{"formula": "α-quartz SiO2(0001) with 9.7 geminal silanols per nm²", "case": "band of the umbrella of CH3 bonded to Si (3 modes per cell) at the reacting site after the step O-H* + SiMe3(NMe2) → O-SiMe3* + HNMe2, 1.4 nm² cell", "xc": "PBEsol", "remark": "not checked against measurements; the product may have lower forms", "absolute IR intensity A per cell (E-field perpendicular to the surface) [km/mol]": 19}
{"formula": "hydrogen-terminated silicon (100)-(2×1) with one hydrogen atom at each end of every dimer", "case": "band of the Hf-N stretch of N bonded to two C and Hf (mixed with the rock of CH3 bonded to C; 3 modes per cell) at the reacting site after the step Si-H* + Hf(NEtMe)4 → Si-Hf(NEtMe)3* + HNEtMe, 1.2 nm² cell", "xc": "rev-vdW-DF2", "remark": "not checked against measurements; the product may have lower forms", "absolute IR intensity A per cell (E-field perpendicular to the surface) [km/mol]": 2.5}
{"formula": "β-phase Si3N4 (0001) surface with areal densities of 6.0 NH2/nm² and 6.0 NH/nm²", "case": "band of the C-H stretch of CH3 bonded to N (one mode per cell) at the reacting site after the step N-Hf(NH2)(NEtMe)2* + NH3 → N-Hf(NH2)2(NEtMe)* + HNEtMe (earlier: Hf(NEtMe)4 binds at N-H and loses NEtMe as HNEtMe, then NH3 replaces the grafted group's NEtMe with NH2, releasing HNEtMe), 1.5 nm² cell", "xc": "r2SCAN+rVV10", "remark": "not checked against measurements; the product may have lower forms", "absolute IR intensity A per cell (E-field perpendicular to the surface) [km/mol]": 53}